Computed values

zirconium niobium tin germanide Zr$_4$Nb$_4$Sn$_3$Ge in No. 38 by PBEsol (remark: doubtful: the cell and its end members may not have kept one structure) -> E$_{mix}$ (ref. ZrNbSn and ZrNbGe, both I4/mmm) 20.11 meV/atom